Na2AgZnF8 [P-1, triclinic] by hybrid DFT (HSE06) -> calculated band gap 2.32 eV
C11H14N2O6S [P21] by hybrid DFT (HSE06) -> calculated band gap 4.74 eV
Rb2SnSbH [P21/m] by hybrid DFT (HSE06) -> calculated band gap 0.93 eV
LaY2Mg6 [P6/mmm, hexagonal] by DFT (r2SCAN) -> calculated band gap 0.00 eV
Sr2GeTe2S2 [P21/m, monoclinic] by hybrid DFT (HSE06) -> calculated band gap 1.07 eV
Y4NiTe3 [Cmmm, orthorhombic] by hybrid DFT (HSE06) -> calculated band gap 0.00 eV
Ca2MnGe2 [C2/m, monoclinic] by DFT (r2SCAN) -> calculated band gap 0.00 eV
SrCu2Se2 [P-3m1] by hybrid DFT (HSE06) -> calculated band gap 1.66 eV
La3InGa [Fmmm, orthorhombic] by DFT (r2SCAN) -> calculated band gap 0.00 eV
Hf3Fe8Ge [R3m] by hybrid DFT (HSE06) -> calculated band gap 0.00 eV
Rb2LiRhF6 [Fm-3m, cubic] by hybrid DFT (HSE06) -> calculated band gap 4.39 eV
VWF6 [R-3, rhombohedral] by r2SCAN+U -> calculated band gap 0.55 eV
Ag5VS4Cl2 [Amm2, orthorhombic] by hybrid DFT (HSE06) -> calculated band gap 1.25 eV
Ta2NiAs [P21/m, monoclinic] by DFT (r2SCAN) -> calculated band gap 0.00 eV
PaSn4S7 [Cm, monoclinic] by r2SCAN+rVV10 -> calculated band gap 0.00 eV
C13H13N [P21, monoclinic] by r2SCAN+rVV10 -> calculated band gap 3.34 eV
Ba3Se2S [C2/c, monoclinic] by r2SCAN+rVV10 -> calculated band gap 2.34 eV
Y4Al2S [C2/m, monoclinic] by DFT (r2SCAN) -> calculated band gap 0.00 eV
C14H18N12NiO8 [P-1, triclinic] by r2SCAN+rVV10 -> calculated band gap 2.12 eV
C7H8S3 [P212121, orthorhombic] by r2SCAN+rVV10 -> calculated band gap 3.57 eV
BaYNiO4 [I4mm, tetragonal] by hybrid DFT (HSE06) -> calculated band gap 0.00 eV
molybdenite (MoS2) [P63/mmc, hexagonal] by GW (G₀W₀@r2SCAN) -> calculated band gap 1.40 eV
Li6CrH8 [Fm-3m, cubic] by hybrid DFT (HSE06) -> calculated band gap 0.00 eV
BaGdO2 [R-3m, rhombohedral] by hybrid DFT (HSE06) -> calculated band gap 0.00 eV